First-principles data

Within r²SCAN, RbFeCr$_2$O$_8$ [C2/m, #12] is found to have a formation enthalpy of -1.9 eV atom⁻¹.
Ba$_5$Pb$_{11}$F$_{32}$ [I4/mmm, #139] was studied in PBE0, where its formation enthalpy equals -2.9 eV atom⁻¹.
Within r2SCAN+rVV10, Y$_2$BiO$_3$Br$_3$ [P4/nmm, #129] is found to have a formation enthalpy of -2.6 eV atom⁻¹.
Within r²SCAN, CaCoGe2 [Cmcm] is found to have a formation enthalpy of -0.4 eV atom⁻¹.